Calculated properties

At the r2SCAN+rVV10 level, Br1 Ga1 Ge1 (space group Cmcm) shows a mean Bader charge on gallium atoms of 0.72 e, a mean Bader charge on germanium atoms of -0.20 e and a mean Bader charge on bromine atoms of -0.52 e.